Simulation summary

| Formula | Case | Functional | Remark | Result |
|---|---|---|---|---|
| loss of one H atom from adsorbed H2O to the surface, forming OH* and H*, on Si-terminated MoSi2(112) in the tetragonal phase | - | harmonic transition-state theory on optB88-vdW//rev-vdW-DF2 | the same calculation in rev-vdW-DF2 missed its lab check on barriers | log10 of the forward rate constant in s⁻¹ (200 °C) 9.2; log10 of the forward rate constant in s⁻¹ (300 °C) 9.7; log10 of the forward rate constant in s⁻¹ (400 °C) 10.0; log10 of the backward rate constant in s⁻¹ (300 °C, per site at unit coverages) -3.7; log10 of the reaction probability per collision from the gas (300 °C) -2.2 |
| CH3C(CH2)CH2(ads) → CH3C(CH)CH2(ads) + H(ads) on TiN(100) with mixed N/Ti termination | - | rev-vdW-DF2 | - | C-H distance in the transition state (breaking bond) 1.51 Å; magnitude of the transition state's imaginary frequency (rigid slab) 761 cm-1; net Bader charge on the adsorbate in the transition state -0.59 e; zero-point correction to the forward barrier -0.17 eV |
| bare Rh(111) | S atom (bonded to 3 Rh of the surface) of reacted H2S (split into S (on Rh) and 2 × H (on Rh)), coverage 1.01 per nm² | PBEsol ΔSCF on r2SCAN+rVV10 geometries | other products may be lower | core-level S 2p3/2 binding energy (from the Fermi level, calibrated to one measured line) 161.85 eV |
| Si(110), with one H on each top Si atom | etch step (*Si)(*SiH)2SiH + HF(g) + H2O(g) → (*Si)(*SiH)SiHF + *SiH2 + H2O(g) (HF breaking the Si-Si chain bond, with H2O as the proton's relay), 1.25 nm² cell | r2SCAN+rVV10 | its k-points omit Γ, so the gap may be too wide | lowest unoccupied level of the slab (after the step, with any gaseous product gone, relative to vacuum) -3.37 eV |
| polar Pca2₁ ZrO2 with cation-site fractions of 6.25% Y and 6.25% Nb | (001) film, 0% biaxial strain, one Zr28Y2Nb2O64 SQS, lowest-barrier unconstrained switching path found, 32 f.u. | PBEsol | not checked against measurements | switching barrier 29.0 meV per formula unit |
| parallel-stacked bilayer MoSe2 in AbA BcB registry | site order: bottom to top, uppercase = anion | rev-vdW-DF2 | not checked against measurements | computed band gap 1.18 eV |
| the gas-phase ion-pair formation e⁻ + Ga(OAc) → Ga⁺ + OAc⁻ + e⁻ | - | CCSD(T)//ωB97X-D3(BJ) | not checked against measurements | thermochemical threshold energy at 0 K 7.49 eV |
| gas-phase reaction ReCp(CO)2(OH2) → ReCp(CO)2 + H2O | - | CCSD(T)//PBE0-D3(BJ) | not checked against measurements | bond dissociation enthalpy at 298 K 97.6 kJ/mol |
| W-substitutional Nb in freestanding ML 2H-WTe2 | - | r2SCAN+rVV10 + SOC | depends on the cell's size; a carrier spreads over the cell; such values missed their lab check | transition level above valence band (0/-1) 0.31 eV; transition level below conduction band (0/-1) 0.55 eV; transition level relative to the vacuum level (0/-1) -4.28 eV |
| bare monoclinic HfO2(-111) | etch step CF4(g) → CF3 (on 1 O) + F (on 1 Hf) (CF4 breaking its C-F bond), 1.31 nm² cell | transition-state theory on ωB97M-V//r2SCAN+rVV10 | not checked against measurements | log10 of the rate of crossing the barrier in s⁻¹ (from the gas at 1 Torr, per free site, 25 °C) -29.6; log10 of the rate of crossing the barrier in s⁻¹ (from the gas at 1 Torr, per free site, 250 °C) -16.0; log10 of the rate of crossing the barrier in s⁻¹ (from the gas at 1 Torr, per free site, 600 °C) -8.5; log10 of the rate constant of crossing the barrier in s⁻¹ (from the adsorbed state, 25 °C) -25.5; log10 of the rate constant of crossing the barrier in s⁻¹ (from the adsorbed state, 250 °C) -9.2; log10 of the rate constant of crossing the barrier in s⁻¹ (from the adsorbed state, 600 °C) -0.6 |
| gaseous Sn(vinyl) | name: vinyltin | CCSD(T)//ωB97X-D3(BJ) | not checked against measurements | vertical ionization energy 6.78 eV; adiabatic ionization energy 6.74 eV; vertical electron affinity 1.02 eV; adiabatic electron affinity 1.08 eV; anion vertical detachment energy 1.09 eV |
| *Al(CH3)2Cl + *CuCl → *Al(CH3)2Cl2 + *Cu on Al-terminated θ-phase CuAl2(001) | - | harmonic transition-state theory on RPBE//rev-vdW-DF2 | further bonds break past the saddle | log10 of the forward rate constant in s⁻¹ (200 °C, per site at unit coverages) 4.4; log10 of the forward rate constant in s⁻¹ (300 °C, per site at unit coverages) 5.7; log10 of the forward rate constant in s⁻¹ (400 °C, per site at unit coverages) 6.6 |
| splitting of the silicon–bromine bond of SiH2(SiH3)–Br (a cluster mimicking silicon etched with a halogen) by solvent water with assistance from HF | associative attack at 1 molar etchant, with 3 more water molecules included explicitly | ωB97M-V/SMD//B3LYP-D4 | this method missed its lab check | Gibbs energy of the reactant complex relative to the separated reactants (25 °C) 27.4 kJ/mol; Gibbs energy of the intermediate relative to the separated reactants (adduct, 25 °C) 12.2 kJ/mol; Gibbs energy of the second transition state relative to the separated reactants (Si-Br breaks and 2 H transfers, 25 °C) 17.2 kJ/mol; Gibbs energy of the product complex relative to the separated reactants (25 °C) 0.2 kJ/mol |
| interstitial H in amorphous In-Zn oxide (In:Zn = 1:1) | charge -1, as a hydroxyl whose O is bonded to Zn at 2.04 Å, Zn at 2.12 Å, In at 2.36 Å, with the next O 2.14 Å from H | r2SCAN | a learned potential made the glass; this method's wavenumbers just missed their lab check | harmonic O-H stretch wavenumber 3613 cm-1; O-H bond length 0.974 Å; Bader charge of H 0.58 e |
| the gas-phase dissociation ZnEt(OSiH3)⁻ → ZnEt + SiH3O⁻ | - | ωB97M-V//ωB97X-D3(BJ) | not checked against measurements | dissociation energy at 0 K 1.55 eV |
| hydroxylated anatase TiO2(001) with 4.7 terminal OH/nm² | reaction O-H* + AlMe3 → O-AlMe2* + CH4 (first ligand exchange), surface supercell of 1.28 nm² | RPBE//r2SCAN+rVV10 | not checked against measurements; includes a rearrangement after desorption; other bonds change too | desorption energy of the gaseous product -0.37 eV |
| polar orthorhombic HfO2 (No. 29) with 9.38% of the anions replaced by N and 4.69% of the O sites vacant to balance charge | zero stress, Hf32O55N6 supercell, single domain, axis 1 ∥ long axis, axis 3 ∥ P (fluorite reference) | r2SCAN+rVV10 | - | clamped-ion piezoelectric constant e33 0.51 C/m²; internal-strain part of the piezoelectric constant e33 -0.70 C/m²; clamped-ion elastic constant C33 472 GPa |
| gas-phase reaction CH3CHCCCH2 → CH2CHCCCH2 + H | - | a collision-limit estimate on r2SCAN-D4//PBE0-D3(BJ) with Lindemann falloff | not checked against measurements | log10 of an upper bound on the rate constant in s⁻¹ (300 °C, in 100 Pa of N2) -11.2 |
| diffusion of the interstitial O along the Σ5 (310)[001] symmetric tilt grain boundary in CsCl-type IrAl | - | RPBE | not checked against measurements | migration barrier (along [001]) 0.80 eV; migration barrier (along [1-30]) 3.32 eV; migration barrier in the easiest direction minus the bulk's 0.56 eV; migration barrier in the easiest direction minus the bulk's, plus the segregation energy -2.29 eV |
| cyclo[C(C(CH2)2)CHCHC(CH3)CHCH](ads) → cyclo[C(C(CH2)2)CCHC(CH3)CHCH](ads) + H(ads) on Ru(10-15) | - | r2SCAN+rVV10//rev-vdW-DF2 | not checked against measurements | reaction energy (each species adsorbed separately) -0.28 eV |
| amorphous InGaZnO4 of low density (4.75 g/cm³) | O atom (bonded to 4 In; 3.36 Å from the defect) at interstitial H (charge -1; as H on metal; nearest metals Zn at 1.7 Å, In at 2.2 Å, In at 2.2 Å, Ga at 2.9 Å and In at 3.3 Å) | r2SCAN | not checked against measurements; a learned potential made the glass; usually not the lowest form at this charge; includes a lasting rearrangement of the glass; without the cell's charged background, about 0.2 eV higher per unit of positive charge; with the core hole its sign may differ | initial-state O 1s binding-energy shift (relative to its element's mean in the defect-free film) 0.00 eV; initial-state O 1s binding-energy shift (relative to the same atom without the defect) -0.29 eV |
| gaseous TaMe3 | name: trimethyltantalum | r2SCAN-D4//ωB97X-D3(BJ) | a ground state's spin is unsure | electronic energy of the triplet relative to the singlet 0.06 eV |
| Si42C10O64 model of amorphous silicon oxycarbide containing 9 at.% carbon and no hydrogen | one triplet O2 molecule, in the ring of 7 Si and 7 O atoms forming one cell's bottleneck, centred 2.36 Å from the nearest atom of the undisturbed network, closest approach 2.48 Å (O to O) | rev-vdW-DF2 on r2SCAN+rVV10 geometries | not checked against measurements; the glass is a bond-switching model; the search can miss sites where the gas takes an electron or reacts | barrier to permeation (highest point of the easiest path through the glass, relative to the free gas) 0.62 eV; barrier to diffusion (highest point of the easiest path through the glass, relative to the lowest site) 0.88 eV |
| α-cristobalite SiO2(101) with 4.9 single silanols per nm² | band of the rock of CH3 bonded to N (the 3rd highest in wavenumber of 4 such; one mode per cell) at the reacting site after the step O-H* + SiMe2(NMe2)2 → O-SiMe2(NMe2)* + HNMe2, 1.6 nm² cell | PBEsol | such values missed their lab check in r2SCAN+rVV10; the product may have lower forms | harmonic wavenumber 1064 cm-1 |